Calculations on an In atom (bonded to 5 O; 2.10 Å from the defect) at an O vacancy (charge +2; the missing O was bonded to 1 In, 1 Ga and 1 Zn; nearest metals In at 2.1 Å, Zn at 2.2 Å, Ga at 2.4 Å, Zn at 2.9 Å and Zn at 3.0 Å) in amorphous form of InGaZnO<sub>4</sub> with r²SCAN (remark: not checked against measurements; a learned potential made the glass; without the cell's charged background, about 0.2 eV higher per unit of positive charge; with the core hole its sign may differ) yield an In 1s binding energy shift in the initial-state approximation, relative to the In mean in the pristine film of 0.11 eV and an initial-state contribution to the In 1s binding energy shift, referenced to the same atom with no defect present of 0.04 eV.